Simulation summary

Ga5As2Sb3 (R3m) was studied in DFT (PBEsol), where its enthalpy of formation equals -0.2 eV per atom.
Within DFT (PBEsol), N2S3O2 (C2/c) (remark: doubtful: it includes the strain energy of another functional's geometry) is found to have an enthalpy of formation of -0.2 eV per atom.